Simulation summary

- interfacial diffusion of Mg at the Cu(111)/TaN(0001) coincidence interface with N-terminated WC-type TaN, matched at 4:3 surface cells, rotated by 30°, TaN strained by -0.6% and -0.6%: RPBE (remark: the same calculation in r2SCAN missed its lab check; an idealized interface) migration energy of the substitutional magnesium–copper vacancy complex along [-101] 0.84 eV, migration energy of the substitutional magnesium–copper vacancy complex along [1-21] 0.84 eV
- Mg diffusion in bulk fcc Cu: r2SCAN (remark: this method missed its lab check) Mg_Cu–V_Cu pair migration barrier 0.77 eV